Th₂Al₂C₃ (Pnnm) / r²SCAN / theoretical density 8.32 g/cc / energy relative to competing phases -42 meV/atom / cohesive energy (E_coh) 6.44 eV atom⁻¹ / N(EF) 0.06 per eV per atom
PbGaO₂ (R3̄m) / r²SCAN / theoretical density 9.09 g/cc / energy relative to competing phases 152 meV/atom / cohesive energy (E_coh) 4.30 eV atom⁻¹ / N(EF) 0.08 per eV per atom
Cs₈Sm₇Ge₈SbSe₃₂ (P1) / HSEsol / theoretical density 5.13 g/cc / energy relative to competing phases 3 meV/atom
hexagonal potassium hexafluorogermanate (P6₃mc) / r²SCAN / theoretical density 3.38 g/cc / energy relative to competing phases -64 meV/atom / cohesive energy (E_coh) 4.20 eV atom⁻¹ [experiment: K2GeF6 (hexagonal): density = 3.32 g/cm³]
FeAl₃₁O₄₈ (R3) / r²SCAN / theoretical density 4.03 g/cc / energy relative to competing phases 8 meV/atom / cohesive energy (E_coh) 6.40 eV atom⁻¹
Ta₂Nb₃C₄F (Cm), no spin / r²SCAN / theoretical density 10.03 g/cc / cohesive energy (E_coh) 7.53 eV atom⁻¹ / N(EF) 0.395 per eV per atom
In₂SbS (P4/mmm) / r2SCAN+rVV10 / theoretical density 6.40 g/cc / energy relative to competing phases 108 meV/atom / cohesive energy (E_coh) 3.14 eV atom⁻¹ / N(EF) 0.30 per eV per atom
α-cristobalite SiO2 (P41212) / r²SCAN / theoretical density 2.32 g/cc / energy relative to competing phases 7 meV/atom / cohesive energy (E_coh) 6.46 eV atom⁻¹ [experiment: density = 2.3 g/cm³ (cristobalite, listed as specific gravity), cohesive energy = 6.377 eV per atom (α-cristobalite, 0 K)]
CaAuCd (Pnma) / r²SCAN / theoretical density 8.22 g/cc / energy relative to competing phases -38 meV/atom / cohesive energy (E_coh) 2.87 eV atom⁻¹ / N(EF) 0.42 per eV per atom
Ti8FeRh3 (P4/mmm) / r²SCAN / theoretical density 6.91 g/cc / energy relative to competing phases 21 meV/atom / cohesive energy (E_coh) 5.39 eV atom⁻¹ / N(EF) 0.55 per eV per atom
Mg2ZnAs2 (P3m1) / r2SCAN+rVV10 / theoretical density 4.44 g/cc / energy relative to competing phases 4 meV/atom / cohesive energy (E_coh) 2.89 eV atom⁻¹
CaPt2Zn2 (I4/mmm) / r2SCAN+rVV10 / theoretical density 10.19 g/cc / energy relative to competing phases 58 meV/atom / cohesive energy (E_coh) 4.28 eV atom⁻¹ / N(EF) 0.33 per eV per atom
Ca2Hg (Pnma) / r²SCAN / theoretical density 4.99 g/cc / energy relative to competing phases -13 meV/atom / cohesive energy (E_coh) 2.00 eV atom⁻¹ / N(EF) 0.79 per eV per atom
CaNb2O6 (C2/m) / r²SCAN / theoretical density 4.31 g/cc / energy relative to competing phases 16 meV/atom / cohesive energy (E_coh) 6.67 eV atom⁻¹ [experiment: CaNb2O6 (Pbcn): density = 4.72 g/cm³]
tetragonal lithium indium oxide / r2SCAN+rVV10 / theoretical density 5.94 g/cc / energy relative to competing phases -44 meV/atom / cohesive energy (E_coh) 4.49 eV atom⁻¹
Ge₆₄F (P4̄3m), no spin / r²SCAN / theoretical density 5.28 g/cc / cohesive energy (E_coh) 3.86 eV atom⁻¹ / N(EF) 0.077 per eV per atom
MnW₁₂Mo₁₁O₄₈ (Cmmm) / r2SCAN+U / theoretical density 8.02 g/cc / energy relative to competing phases 11 meV/atom / N(EF) 0.05 per eV per atom
calcium metagermanate perovskite (Pnma) / r2SCAN+U / theoretical density 5.15 g/cc [experiment: density = 5.17 g/cm³ (perovskite)]
Ca₂YBiO₆ (R3) / r²SCAN / theoretical density 5.52 g/cc / energy relative to competing phases 0 meV/atom / cohesive energy (E_coh) 5.41 eV atom⁻¹
Ba7Mg2Mn3V2O20 (R-3m) / r2SCAN+U / theoretical density 5.54 g/cc / energy relative to competing phases 9 meV/atom
LaBiTe (P4/nmm) / r²SCAN / theoretical density 7.96 g/cc / energy relative to competing phases -78 meV/atom / cohesive energy (E_coh) 4.25 eV atom⁻¹ / N(EF) 0.11 per eV per atom
Ba4BiInO8 (Cmmm) / GGA-PBEsol / theoretical density 6.99 g/cc / energy relative to competing phases -56 meV/atom
Sr8Zr7WO24 (P-1) / r2SCAN0 / theoretical density 5.84 g/cc / energy relative to competing phases 23 meV/atom
La₂WN₃ (C2/m) / r²SCAN / theoretical density 8.91 g/cc / energy relative to competing phases 55 meV/atom / cohesive energy (E_coh) 6.33 eV atom⁻¹ / N(EF) 0.43 per eV per atom
Nb₁₅C₈Sb (Cm) / r²SCAN / theoretical density 7.82 g/cc / energy relative to competing phases 150 meV/atom / cohesive energy (E_coh) 7.12 eV atom⁻¹ / N(EF) 0.29 per eV per atom
Ba16PbMn7I48 (P-1) / r2SCAN+U+rVV10 / theoretical density 5.08 g/cc / energy relative to competing phases 6 meV/atom
TiTcGa (I4mm) / r²SCAN / theoretical density 8.05 g/cc / energy relative to competing phases -70 meV/atom / cohesive energy (E_coh) 5.18 eV atom⁻¹
NiCu₁₅ (P6̄m2) / r²SCAN / theoretical density 9.23 g/cc / energy relative to competing phases 16 meV/atom / cohesive energy (E_coh) 3.93 eV atom⁻¹ / N(EF) 0.37 per eV per atom
In₃AsS₂ (Immm) / r²SCAN / theoretical density 5.96 g/cc / energy relative to competing phases 109 meV/atom / cohesive energy (E_coh) 3.14 eV atom⁻¹ / N(EF) 0.25 per eV per atom
Hf₃ZrN₂ (Amm2) / r²SCAN / theoretical density 11.65 g/cc / energy relative to competing phases 9 meV/atom / cohesive energy (E_coh) 7.08 eV atom⁻¹ / N(EF) 0.40 per eV per atom
Hf₃C₂Sb (P6₃/mmc) / r²SCAN / theoretical density 12.04 g/cc / energy relative to competing phases 4 meV/atom / cohesive energy (E_coh) 7.07 eV atom⁻¹ / N(EF) 0.32 per eV per atom
BiNi₂Te₂ (P6₃/mmc) / optB86b-vdW / theoretical density 8.88 g/cc / energy relative to competing phases 4 meV/atom / N(EF) 0.60 per eV per atom